Computed values

r²SCAN predicts that orthorhombic Ba6MgIrZn (Immm) (spin-restricted) has a volume of 42.7 Å³/atom.
r²SCAN gives Cs4NiPtSb4 (C2/m) a volume of 39.0 Å³/atom.
r²SCAN gives cubic TiSiO4 (F-43m) a shear modulus of 28 GPa and a Young's modulus of 77 GPa.
HSE06 gives trigonal NaLi5(CO3)3 (P31) a net moment of 0.00 μB/atom.
r2SCAN+rVV10 gives tetragonal RbCu3O4 (P4/mmm) a largest atomic moment of 0.53 μB, a magnetisation of 0.00 T and a lead of parallel spins over the best other order of -98 meV per magnetic atom.
GGA-PBE gives monoclinic Rb2Sn2O3 (C2/m) a density of 4.40 g/cm³, an energy above competing phases of -67 meV/atom and a cohesive energy of 3.88 eV/atom.
r²SCAN gives CaFe2Si2 (I4/mmm) (remark: the magnetic order is undecided) a magnetisation of 0.60 T and a size of the spin polarisation at Fermi level of 58 %.
r²SCAN predicts that orthorhombic Mg2Cu (Fddd) has a density of 3.50 g/cm³, an energy above competing phases of -32 meV/atom, a cohesive energy of 2.53 eV/atom and a states at Fermi level of 0.28 per eV per atom.